rhombohedral GaBP₂ [R3m]
functional: revTPSS
remark: doubtful: it includes the strain energy of another functional's geometry
ΔH_f: -0.11 eV atom⁻¹

rhombohedral tin antimonide (SnSb₇) [R3̄]
functional: PET-MAD-S 1.6 (machine-learned potential)
compression modulus: 37 GPa

gray arsenic, at 2 GPa, starting from the C2/m structure
functional: r2SCAN+rVV10
remark: doubtful: it includes the strain energy of another functional's geometry
enthalpy relative to the Cmce phase: -39.89 meV/atom

monoclinic Sn₄Se₅S₃ [Cm]
functional: DFT-PBE
minimum distance from Sn to its nearest neighbors: 2.615 Å
longest center-to-vertex distance in the Sn coordination polyhedron: 2.749 Å